DFT results

compound & space group & system & theory & remark & log10 of the vacancies per host atom needed to trap half of the I (100 °C) & log10 of the vacancies per host atom needed to trap half of the I (400 °C) & log10 of the vacancies per host atom needed to trap half of the I (800 °C) \\
\hline
cubic platinum & Fm$\bar{3}$m, No. 225 & bound vacancy–iodine pair & DFT-r2SCAN & not checked against measurements; run without spin, though r2SCAN would give the crystal moments; the small cell strains the interstitial, raising its energy & -74.3 & -41.4 & -26.1 \\